Computed values

Y4BiN3 (P6_3/mmc) was studied in r²SCAN, where its CIE L* equals 68, its color coordinate a* equals 5, its yellowness (b*) equals 27 and its CIELAB chroma equals 28.
Within r²SCAN, NaCm(SeO4)2 (P-1) is found to have a nearest-neighbour bond length d(Se–O) of 1.63 Å, a nearest-neighbour distance d(Cm–O) of 2.36 Å and a nearest-neighbour bond length d(Na–O) of 2.38 Å.
Within r2SCAN+U, NiPdO3 (C2/c) (remark: elastically unstable) is found to have a 11 component of the elastic stiffness tensor in Voigt notation of 197 GPa, a 12 component of the elastic stiffness tensor in Voigt notation of 116 GPa, a 13 component of the elastic stiffness tensor in Voigt notation of 129 GPa, a 22 component of the elastic stiffness tensor in Voigt notation of 216 GPa, a 23 component of the elastic stiffness tensor in Voigt notation of 126 GPa and a 33 component of the elastic stiffness tensor in Voigt notation of 298 GPa.
Ce3CuSiS7 (P6_3) was studied in r²SCAN, where its absolute difference between majority- and minority-spin VBM energies equals 1.02 eV and its opposite-spin CBM relative to the overall CBM equals 0.26 eV.
Within r²SCAN, ZnSc2(SeO3)4 (Pc) is found to have a hull distance of 0.0 meV atom⁻¹, an atomization energy per atom of 4.57 eV atom⁻¹ and a D_calc of 3.81 g cm⁻³.
Na2HgThS4 (P2/m) was studied in r²SCAN, where its nearest-neighbour bond length d(Hg–S) equals 2.72 Å, its nearest-neighbour bond length d(Th–S) equals 2.79 Å and its nearest-neighbour bond length d(Na–S) equals 2.80 Å.
Within GW (G0W0@r2SCAN), ZrVF6 (Fm-3m) is found to have a calculated E_gap of 3.95 eV.
AgIrF5 (C2/c) was studied in HSE, where its calculated E_gap equals 2.17 eV.